Simulation summary

At the HISS level, a (110) film of TiRuIrAl (about 11 Å thick, with Ga for the outermost Al) (remark: doubtful: this k-mesh is coarse for a metal) shows a work function of 4.4 eV.
According to r²SCAN, a (0 0 1)-oriented AuSnSb surface (No. 61) (slab thickness = 6.6 Å) has a work function of 4.6 eV.